First-principles data

We ran LDA on the 8-formula-unit perovskite CaTiO3 cell containing 1 La and 1 Na in place of Ca atoms (lowest-energy configuration found, zero stress, space group Pm, pseudocubic axes a ≤ b ≤ c, single-domain response at 0 K and constant strain) (remark: the same calculation in r2SCAN+rVV10 missed its lab check; the perovskite cell's tilts and polarity may come from its cation order; the cell is polar, so this may be a frozen ferroelectric's response; r2SCAN+rVV10 overestimates undoped CaTiO3's permittivity) and found that its effective k value along a over ±1 MV/cm is 133, its Pa(1 MV/cm) − Pa(0) is 11.73 μC/cm2 and its a-axis stored energy density U at 1 MV/cm is 5.21 J/cm³.
When rock-salt CaO with 1 Mg for Ca in 16 formula units (stress-free, space group Im-3m, pseudocubic axes a ≤ b ≤ c, single domain at 0 K and fixed strain) is calculated with LDA (remark: not checked against measurements), the ΔD/(ε0 ΔE) along c between E = ±1 MV/cm is 16.2, the field-induced polarization at 1 MV/cm along the c axis is 1.35 μC/cm2 and the energy-storage density W at E = 1 MV/cm (E ∥ c) is 0.67 J/cm³.
We ran PBEsol on rutile-type TiO2 with 1 Mg and 2 Sb substituted on the Ti sublattice per 16-formula-unit cell (lowest-energy configuration found, relaxed to zero stress, space group P1, ideal rutile axes with a ≤ b, single domain at 0 K and constant strain) (remark: the same calculation in r2SCAN+rVV10 missed its lab check; the rutile cell can't hold a distortion that may lower it; functionals disagree on whether it's polar; the cell is polar, so this may be a frozen ferroelectric's response; undoped rutile TiO2 comes out much too soft) and found that its ΔD/(ε0 ΔE) along c between E = ±1 MV/cm is 303, its P(1 MV/cm) − P(0) along c in the stiffer sense is 25.19 μC/cm2, its electrostatic energy density stored under a c-axis field of 1 MV/cm in the stiffer sense is 6.66 J/cm³, its dielectric polarization induced by a c-axis bias of 1 MV/cm of the softer polarity is 28.25 μC/cm2 and its c-axis energy storage density (ESD) at 1 MV/cm for the softer polarity is 8.10 J/cm³.
We ran r2SCAN+rVV10 with PBEsol's Born charges and ε∞ on Zr-site-substituted BaZrO3 in the perovskite structure (2 Hf per 8 f.u.) (one quasi-random cell, stress-free, space group Cmcm, pseudocubic axes a ≤ b ≤ c, single domain at 0 K and fixed strain) (remark: not checked against measurements; its symmetry isn't settled) and found that its ΔD/(ε0 ΔE) along c between E = ±1 MV/cm is 45.2, its field-induced polarization at 1 MV/cm along the c axis is 3.91 μC/cm2 and its energy-storage density W at E = 1 MV/cm (E ∥ c) is 1.94 J/cm³.